[r²SCAN+rVV10] hydroxylated m-HfO₂(001) at a bridging OH coverage of 7.6 nm⁻², Al atom (bonded to 3 Cl, and to O of the surface) of intact adsorbed AlCl3, areal coverage of 0.95 per square nanometer (remark: at best metastable, as a reacted form is lower): smallest bond length d(Al–Cl) = 2.14 Å, largest bonded Al–Cl distance = 2.18 Å, Al–O bond length to the surface = 1.76 Å, vertical position with respect to the top non-H surface atom prior to adsorption = 1.6 Å